Calculations on $\mathrm{K_{Si}}$ in zircon (ZrSiO$_4$) with r2SCAN yield a distance from the K atom to its nearest neighbour, O (charge +2) of 2.32 Å, a displacement of the K atom from the lattice site (charge +2) of 1.40 Å, a distance from the K atom to its nearest neighbour, O (charge +1) of 2.28 Å, a displacement of the K atom from the lattice site (charge +1) of 1.27 Å, a distance from the K atom to its nearest neighbour, O (charge 0) of 2.30 Å and a displacement of the K atom from the lattice site (charge 0) of 1.13 Å.